* W2BiAgO8 (#12), neutral vacant O site (site 3 of 5), 24 atoms per supercell, pure elements as reference: HSE06 hybrid DFT (remark: doubtful: it includes the strain energy of another functional's geometry) formation energy 4.43 eV
* Mo4Ta3Ti (#123), Zr incorporated on the Ta sublattice (site 2 of 3), 1/12 substitution: r2SCAN meta-GGA DOS within ~0.4 eV of E_F 1.034 states/eV per atom